DFT results

Q: What does PBEsol on r²SCAN geometries give for substitutional calcium on the aluminum site in cubic Pt-Al compound PtAl2 (space group Fm-3m) (remark: not checked against measurements)?
A: The heat of solution of calcium (references: bulk Ca and bulk Al) is 1.11 eV.

Task: estimate the r2SCAN meta-GGA result for I trapped at a vacancy in W (space group Pm-3n) (the lowest of the inequivalent W sites, I next to 14 W, including the vacancy's formation, I taken from I2 gas) (remark: not checked against measurements).
Answer: solution energy without ZPE correction 5.17 eV and heat of solution with zero-point correction 5.19 eV

Q: What does PBEsol on r²SCAN geometries give for substitutional bismuth on the titanium site in tetragonal Ti2N (titanium nitride) (space group P42/mnm) (remark: not checked against measurements)?
A: The heat of solution of bismuth (references: bulk Bi and bulk Ti) is 5.36 eV.

Q: What does PBEsol on r²SCAN geometries give for substitutional iron on the carbon site in hexagonal Ti2AlC (titanium aluminum carbide) (space group P63/mmc) (remark: not checked against measurements)?
A: The dissolution energy of Fe with bulk Fe and diamond as reference states is 4.79 eV.